| crystal | symmetry | method | result |
|---|---|---|---|
| Y3BiO7 | Cmcm | r²SCAN | field gradient Vzz (Bi) 33.0 ×10²¹ V/m²; field gradient's asymmetry (Bi) 0.33; quadrupole coupling size (Bi) 337 MHz; highest NQR line (Bi) 55.6 MHz |
| KTaOI4 | C2 | r2SCAN+rVV10 | nearest neighbours (Ta–O) 1.83 Å; nearest neighbours (Ta–I) 2.77 Å; nearest neighbours (K–I) 3.50 Å |